First-principles data

GGA-PBEsol run on CoAl [Pm-3m], free-standing 0.8 nm thick (110) film, 4 atomic layers, with 8.9 O atoms/nm² adsorbed in an ordered layer on the top face, 300 K, current along [001] (remark: not checked against measurements) finished: ballistic electrical conductance per unit transverse length = 10.2 G₀/nm, ballistic conductance normalised to cross-sectional area = 0.989 ×10¹⁵ S/m², Sharvin conductance per unit area relative to the bulk value = 2.03, conductivity relative to bulk at the same constant relaxation time = 1.37, ballistic conductance relative to the clean film along the same crystal direction = 1.07
r²SCAN run on ruthenium aluminide [No. 221], freestanding 0.84-nm-thick (110)-oriented thin film, 4-monolayer film, J ∥ [11̄0], 300 K (remark: not checked against measurements; magnetic here, unlike the bulk, perhaps spuriously; functionals differ widely on its moments) finished: ballistic electrical conductance per unit transverse length = 9.05 G₀/nm, ballistic conductance normalised to cross-sectional area = 0.831 ×10¹⁵ S/m², Sharvin conductance per unit area relative to the bulk value = 0.611, conductivity relative to bulk at the same constant relaxation time = 0.505, G↑/(G↑ + G↓) in the ballistic limit (↑ = majority spin) = 44 %
PBEsol on rescaled r2SCAN geometries run on niobium [No. 229], freestanding 0.48-nm-thick (111)-oriented thin film, 5-monolayer film, J ∥ [101̄], 300 K (remark: not checked against measurements) finished: Sharvin conductance per width GSh/W at a Fermi-level offset of -0.2 eV = 4.17 G₀/nm, Sharvin conductance per width GSh/W at a Fermi-level offset of -0.1 eV = 3.98 G₀/nm, Sharvin conductance per width GSh/W at a Fermi-level offset of +0.1 eV = 4.15 G₀/nm, Sharvin conductance per width GSh/W at a Fermi-level offset of +0.2 eV = 4.50 G₀/nm
r²SCAN run on titanium nitride [No. 225], freestanding 0.64-nm-thick (100)-oriented thin film, 3-monolayer film, J ∥ [001], 300 K (remark: not checked against measurements) finished: ballistic electrical conductance per unit transverse length = 8.78 G₀/nm, ballistic conductance normalised to cross-sectional area = 1.07 ×10¹⁵ S/m², Sharvin conductance per unit area relative to the bulk value = 0.951, conductivity relative to bulk at the same constant relaxation time = 0.917
PBEsol on rescaled r2SCAN geometries run on MoSi2 [I4/mmm], free-standing 1.81 nm thick (110) film, 8 atomic layers, 300 K, current along [1-1-1] (remark: not checked against measurements) finished: ballistic electrical conductance per unit transverse length = 7.30 G₀/nm, ballistic conductance normalised to cross-sectional area = 0.313 ×10¹⁵ S/m², Sharvin conductance per unit area relative to the bulk value = 2.01, conductivity relative to bulk at the same constant relaxation time = 1.14
PBEsol + non-self-consistent spin-orbit coupling on rescaled r2SCAN geometries run on silver [No. 225], freestanding 0.41-nm-thick (100)-oriented thin film, 2-monolayer film, J ∥ [011], 300 K (remark: not checked against measurements) finished: Sharvin conductance per width GSh/W at a Fermi-level offset of -0.2 eV = 5.19 G₀/nm, Sharvin conductance per width GSh/W at a Fermi-level offset of -0.1 eV = 5.31 G₀/nm, Sharvin conductance per width GSh/W at a Fermi-level offset of +0.1 eV = 5.52 G₀/nm, Sharvin conductance per width GSh/W at a Fermi-level offset of +0.2 eV = 5.63 G₀/nm
PBEsol on rescaled r2SCAN geometries run on aluminum [No. 225], freestanding 0.71-nm-thick (110)-oriented thin film, 5-monolayer film, J ∥ [001], 300 K (remark: not checked against measurements) finished: Sharvin conductance per width GSh/W at a Fermi-level offset of -0.2 eV = 9.06 G₀/nm, Sharvin conductance per width GSh/W at a Fermi-level offset of -0.1 eV = 8.99 G₀/nm, Sharvin conductance per width GSh/W at a Fermi-level offset of +0.1 eV = 9.96 G₀/nm, Sharvin conductance per width GSh/W at a Fermi-level offset of +0.2 eV = 10.5 G₀/nm
r²SCAN run on cobalt monosilicide [No. 198], freestanding 0.44-nm-thick (100)-oriented thin film, slab of 8 atomic layers ending in Co/Si on each side, both truncated 1.32 Å above the next Co/Si plane, 300 K, current flow along the in-plane <100> axis of higher conductance (remark: not checked against measurements; magnetic here, unlike the bulk, perhaps spuriously; functionals differ widely on its moments) finished: ballistic electrical conductance per unit transverse length = 1.52 G₀/nm, ballistic conductance normalised to cross-sectional area = 0.269 ×10¹⁵ S/m², Sharvin conductance per unit area relative to the bulk value = 4.10, conductivity relative to bulk at the same constant relaxation time = 7.40, G↑/(G↑ + G↓) in the ballistic limit (↑ = majority spin) = 59 %
PBEsol on rescaled r2SCAN geometries run on ruthenium [No. 194], freestanding 1.88-nm-thick (101̄0)-oriented thin film, 16 atomic layers, both surfaces Ru-terminated and cleaved 0.78 Å above the next layer, T = 300 K, transport along [0001] (remark: not checked against measurements; functionals differ widely on its moments) finished: Sharvin conductance per width GSh/W at a Fermi-level offset of -0.2 eV = 28.4 G₀/nm, Sharvin conductance per width GSh/W at a Fermi-level offset of -0.1 eV = 27.8 G₀/nm, Sharvin conductance per width GSh/W at a Fermi-level offset of +0.1 eV = 26.4 G₀/nm, Sharvin conductance per width GSh/W at a Fermi-level offset of +0.2 eV = 27.2 G₀/nm
r²SCAN run on copper dialuminide [No. 140], freestanding 1.84-nm-thick (110)-oriented thin film, ordered fluorine adsorption at 4.9 atoms/nm² on the upper face of a slab of 17 atomic planes, each side ending in Al initially 1.35 Å from the Al plane beneath, conduction along [001] at 300 K (remark: not checked against measurements) finished: ballistic electrical conductance per unit transverse length = 14.2 G₀/nm, ballistic conductance normalised to cross-sectional area = 0.597 ×10¹⁵ S/m², Sharvin conductance per unit area relative to the bulk value = 0.536, conductivity relative to bulk at the same constant relaxation time = 0.360, ballistic conductance relative to the clean film along the same crystal direction = 0.727
RPBE on rescaled r2SCAN geometries run on niobium arsenide [No. 109], freestanding 1.18-nm-thick (001)-oriented thin film, asymmetric slab of 8 atomic layers, ordered O adlayer (8.3 atoms/nm²) on the Nb-terminated top surface, 300 K, transport along the higher-conductivity in-plane <100> direction (remark: not checked against measurements) finished: ballistic electrical conductance per unit transverse length = 4.90 G₀/nm, ballistic conductance normalised to cross-sectional area = 0.320 ×10¹⁵ S/m², Sharvin conductance per unit area relative to the bulk value = 5.98, conductivity relative to bulk at the same constant relaxation time = 5.60, ballistic conductance relative to the clean film along the same crystal direction = 1.16
RPBE on rescaled r2SCAN geometries run on NiAl [Pm-3m], free-standing 0.72 nm thick (100) film, 5 atomic layers, both faces Al-terminated, with 6.1 O atoms/nm² adsorbed in an ordered layer on the top face, 300 K, current along [010] (remark: not checked against measurements) finished: Sharvin conductance per width GSh/W at a Fermi-level offset of -0.2 eV = 7.41 G₀/nm, Sharvin conductance per width GSh/W at a Fermi-level offset of -0.1 eV = 7.08 G₀/nm, Sharvin conductance per width GSh/W at a Fermi-level offset of +0.1 eV = 8.79 G₀/nm, Sharvin conductance per width GSh/W at a Fermi-level offset of +0.2 eV = 8.80 G₀/nm
RPBE on rescaled PBEsol geometries run on platinum [No. 225], freestanding 4.98-nm-thick (111)-oriented thin film, 22-monolayer film, J ∥ [12̄1], 300 K (remark: not checked against measurements) finished: Sharvin conductance per width GSh/W at a Fermi-level offset of -0.2 eV = 115 G₀/nm, Sharvin conductance per width GSh/W at a Fermi-level offset of -0.1 eV = 119 G₀/nm, Sharvin conductance per width GSh/W at a Fermi-level offset of +0.1 eV = 92.1 G₀/nm, Sharvin conductance per width GSh/W at a Fermi-level offset of +0.2 eV = 75.6 G₀/nm
r²SCAN run on scandium trialuminide [No. 221], freestanding 1.18-nm-thick (111)-oriented thin film, slab of 5 atomic layers, ordered Cl adlayer (3.5 atoms/nm²) on the top surface, 300 K, transport along [12̄1] (remark: not checked against measurements) finished: ballistic electrical conductance per unit transverse length = 4.20 G₀/nm, ballistic conductance normalised to cross-sectional area = 0.276 ×10¹⁵ S/m², Sharvin conductance per unit area relative to the bulk value = 0.491, conductivity relative to bulk at the same constant relaxation time = 0.182, ballistic conductance relative to the clean film along the same crystal direction = 0.813
r²SCAN run on Mo [Im-3m], free-standing 0.67 nm thick (110) film, 3 atomic layers, 300 K, current along [1-1-1] (remark: not checked against measurements) finished: Sharvin conductance per width GSh/W at a Fermi-level offset of -0.2 eV = 14.3 G₀/nm, Sharvin conductance per width GSh/W at a Fermi-level offset of -0.1 eV = 13.5 G₀/nm, Sharvin conductance per width GSh/W at a Fermi-level offset of +0.1 eV = 13.9 G₀/nm, Sharvin conductance per width GSh/W at a Fermi-level offset of +0.2 eV = 14.2 G₀/nm
PBEsol on rescaled r2SCAN geometries run on iridium [No. 225], freestanding 1.11-nm-thick (111)-oriented thin film, slab of 5 atomic layers, ordered F adlayer (7.8 atoms/nm²) on the top surface, 300 K, transport along [101̄] (remark: not checked against measurements) finished: ballistic electrical conductance per unit transverse length = 21.5 G₀/nm, ballistic conductance normalised to cross-sectional area = 1.51 ×10¹⁵ S/m², Sharvin conductance per unit area relative to the bulk value = 0.737, conductivity relative to bulk at the same constant relaxation time = 0.495, ballistic conductance relative to the clean film along the same crystal direction = 0.815
RPBE on rescaled r2SCAN geometries run on tantalum [No. 229], freestanding 0.47-nm-thick (110)-oriented thin film, 2-monolayer film, J ∥ [001], 300 K (remark: not checked against measurements) finished: ballistic electrical conductance per unit transverse length = 13.7 G₀/nm, ballistic conductance normalised to cross-sectional area = 2.25 ×10¹⁵ S/m², Sharvin conductance per unit area relative to the bulk value = 1.29, conductivity relative to bulk at the same constant relaxation time = 1.24
RPBE on rescaled r2SCAN geometries run on molybdenum phosphide [No. 187], freestanding 0.8-nm-thick (0001)-oriented thin film, 5 atomic planes, Mo termination on each side, ordered O adsorption on the top surface at 5.5 atoms nm⁻², [11̄00] transport at 300 K (remark: not checked against measurements) finished: Sharvin conductance per width GSh/W at a Fermi-level offset of -0.2 eV = 7.70 G₀/nm, Sharvin conductance per width GSh/W at a Fermi-level offset of -0.1 eV = 7.67 G₀/nm, Sharvin conductance per width GSh/W at a Fermi-level offset of +0.1 eV = 5.15 G₀/nm, Sharvin conductance per width GSh/W at a Fermi-level offset of +0.2 eV = 5.22 G₀/nm
RPBE on rescaled r2SCAN geometries run on copper [No. 225], freestanding 0.62-nm-thick (111)-oriented thin film, slab of 3 atomic layers, ordered O adlayer (9 atoms/nm²) on the top surface, 300 K, transport along [101̄] (remark: not checked against measurements; functionals differ widely on its moments) finished: ballistic electrical conductance per unit transverse length = 5.58 G₀/nm, ballistic conductance normalised to cross-sectional area = 0.680 ×10¹⁵ S/m², Sharvin conductance per unit area relative to the bulk value = 0.608, conductivity relative to bulk at the same constant relaxation time = 0.305, G↑/(G↑ + G↓) in the ballistic limit (↑ = majority spin) = 50 %, ballistic conductance relative to the clean film along the same crystal direction = 0.561
PBEsol on rescaled r2SCAN geometries run on Rh [Fm-3m], free-standing 1.21 nm thick (110) film, 9 atomic layers, with 9.8 Cl atoms/nm² adsorbed in an ordered layer on the top face, 300 K, current along [1-10] (remark: not checked against measurements; functionals differ widely on its moments; the adsorbed atoms are so close that they probably repel and overlap) finished: Sharvin conductance per width GSh/W at a Fermi-level offset of -0.2 eV = 23.4 G₀/nm, Sharvin conductance per width GSh/W at a Fermi-level offset of -0.1 eV = 23.7 G₀/nm, Sharvin conductance per width GSh/W at a Fermi-level offset of +0.1 eV = 26.1 G₀/nm, Sharvin conductance per width GSh/W at a Fermi-level offset of +0.2 eV = 26.2 G₀/nm
RPBE on rescaled r2SCAN geometries run on nickel monosilicide [No. 62], freestanding 1.84-nm-thick (010)-oriented thin film, slab of 11 atomic layers, ordered N adlayer (3.5 atoms/nm²) on the top surface, 300 K, transport along [001] (remark: not checked against measurements) finished: Sharvin conductance per width GSh/W at a Fermi-level offset of -0.2 eV = 7.69 G₀/nm, Sharvin conductance per width GSh/W at a Fermi-level offset of -0.1 eV = 7.27 G₀/nm, Sharvin conductance per width GSh/W at a Fermi-level offset of +0.1 eV = 7.64 G₀/nm, Sharvin conductance per width GSh/W at a Fermi-level offset of +0.2 eV = 8.27 G₀/nm
PBEsol on rescaled r2SCAN geometries run on titanium aluminide [No. 123], freestanding 1.02-nm-thick (001)-oriented thin film, indices of the four-atom cell, 5 atomic layers, both faces Al-terminated, 300 K, current along [1-10] (remark: not checked against measurements) finished: Sharvin conductance per width GSh/W at a Fermi-level offset of -0.2 eV = 11.2 G₀/nm, Sharvin conductance per width GSh/W at a Fermi-level offset of -0.1 eV = 11.9 G₀/nm, Sharvin conductance per width GSh/W at a Fermi-level offset of +0.1 eV = 6.38 G₀/nm, Sharvin conductance per width GSh/W at a Fermi-level offset of +0.2 eV = 4.40 G₀/nm
RPBE on rescaled r2SCAN geometries run on tungsten disilicide [No. 139], freestanding 1.95-nm-thick (001)-oriented thin film, atomic layers: 15, termination: Si on W (both faces), unrelaxed first interlayer spacing: 1.29 Å, temperature: 300 K, current direction: [110] (remark: not checked against measurements) finished: Sharvin conductance per width GSh/W at a Fermi-level offset of -0.2 eV = 8.65 G₀/nm, Sharvin conductance per width GSh/W at a Fermi-level offset of -0.1 eV = 7.09 G₀/nm, Sharvin conductance per width GSh/W at a Fermi-level offset of +0.1 eV = 7.59 G₀/nm, Sharvin conductance per width GSh/W at a Fermi-level offset of +0.2 eV = 10.1 G₀/nm
RPBE on rescaled r2SCAN geometries run on tantalum nitride [No. 187], freestanding 0.73-nm-thick (112̄0)-oriented thin film, 5-monolayer film, J ∥ [11̄00], 300 K (remark: not checked against measurements; functionals differ widely on its moments; very sensitive to the Fermi level) finished: ballistic electrical conductance per unit transverse length = 1.10 G₀/nm, ballistic conductance normalised to cross-sectional area = 0.115 ×10¹⁵ S/m², Sharvin conductance per unit area relative to the bulk value = 2.78, conductivity relative to bulk at the same constant relaxation time = 0.795, fraction of the ballistic conductance carried by the more conductive spin channel = 50 %